DFT results

r2SCAN run on Ca8CdPd3 in P422 (remark: without LO-TO splitting) finished: highest Γ-point phonon frequency = 208 cm^-1
HSE06 run on Ni5Al in Cmmm (remark: doubtful) finished: mean atomic volume = 11.2 Å³ per atom
PBEsol run on Rh2Cd3In in Fmmm finished: E_f = -0.21 eV/atom
LDA run on RbKNaBi in F-43m finished: E_f = -0.44 eV/atom
WC run on SrMg2SbBi in P3m1, on the lattice of BaMg2SbBi finished: calculated bandgap energy = 0.78 eV
PBEsol run on MnZn3N in P4/mmm finished: magnetic moment per atom = 0.57 μ_B/atom
PBEsol run on BaZnGa in P4/nmm finished: out-of-plane (c-axis) ρλ product = 70.79 10⁻¹⁶ Ω m², ν (Hill average) = 0.240, longitudinal acoustic velocity (polycrystalline average) = 2.938 km/s, speed of sound (shear waves, polycrystal) = 1.719 km/s, θD from the mean sound velocity = 191.5 K
N12-SX run on RbPtO6I in P312 finished: calculated bandgap energy = 3.90 eV
r2SCAN run on TiGeO4 in Cmmm, at 15 GPa finished: min. optical phonon freq. at Γ (imag. as negative) = 107.0 cm^-1, directionally averaged lattice thermal conductivity κL at 300 K = 34.72 W/m·K, κl,avg (300 K, no isotope scattering) = 35.73 W/m·K
r2SCAN run on Mo5W in P4/mmm, on the lattice of Ta5W finished: phonon-limited basal-plane resistivity at 300 K = 10.62 μΩ-cm, c-axis electron-phonon resistivity at 300 K = 11.09 μΩ-cm, electron-phonon coupling constant λ = 0.504, electronic mean free path ℓ at 300 K = 8.963 nm
HSE06 run on Ge in P43212, +1.5% biaxial strain in the (001) plane finished: unit cell dimension a = 6.027 Å, cell parameter along the c axis = 7.013 Å, crystallographic density Dx = 5.681 g/cm3, mean nearest-neighbor separation = 2.501 Å, distance from germanium to the closest atom in its first coordination shell = 2.501 Å, longest Ge bond length in the first coordination shell = 2.524 Å; vs expt.: Ge (γ, tP12, P43212): density 5880 kg/m³, or 5.88 g/cm³ (metastable, decompressed from high pressure); unstrained Ge (γ, tP12, P41212): a = 5.93, c = 6.98 Å (metastable, decompressed from β-Ge)
optPBE-vdW run on RhCu2 in Fd-3m finished: E_f = 0.13 eV/atom
r2SCAN run on YRu in Pm-3m finished: bulk resistivity at room temperature = 5.2 μΩ-cm
r2SCAN+rVV10 run on TaMo3 in Fm-3m finished: E_f = -0.12 eV/atom
r2SCAN+D4 run on AgHg2AlS4 in I-42m finished: electron band mass = 0.14 mₑ
r2SCAN run on RuGa2 in Fddd, +0.75% biaxial strain in the (001) plane finished: strain-induced change in total energy = 1.311 meV atom⁻¹, avg. in-plane stress (+ = tension) = 2.197 GPa
PBEsol run on ceria (CeO2) in Fm-3m, (110) plane strained biaxially by -3% finished: static εr = 25.8; vs expt.: unstrained CeO2 (cubic, Fm-3m): static permittivity 26
HSE06 run on ordered Ta0.5Nb0.5W2 in P-3m1 (remark: without LO-TO splitting) finished: highest Γ-point phonon frequency = 270 cm^-1
r2SCAN run on K2MnI5Br in I4mm finished: magnetic moment per atom = 0.34 μ_B/atom
r2SCAN+rVV10 run on CaLaPdCu in Amm2 finished: electronic DOS in a window of about ±0.2 eV centered on the Fermi energy = 0.667 states/eV per atom, mean Fermi speed = 4.032 10⁵ m/s
r2SCAN run on NaCaAt3 in P63/mmc, pressurized to 3 GPa finished: unit cell dimension a = 8.164 Å, cell parameter along the c axis = 7.047 Å, crystallographic density Dx = 5.659 g/cm3, mean nearest-neighbor separation = 3.292 Å, distance from astatine to the closest atom in its first coordination shell = 3.093 Å, longest At bond length in the first coordination shell = 3.093 Å
mBEEF run on Ag3Cd2BiO6 in C2/m, -1% biaxial strain in the (010) plane finished: electronic DOS in a window of about ±0.4 eV centered on the Fermi energy = 0.198 states/eV per atom, strain-induced change in total energy = 2.227 meV atom⁻¹, avg. in-plane stress (+ = tension) = -2.026 GPa
r2SCAN+rVV10+SOC run on NbAl in P21/m finished: mean atomic volume = 16.6 Å³ per atom
r2SCAN run on RbAlC2O6 in R-3 finished: E_f = -2.12 eV/atom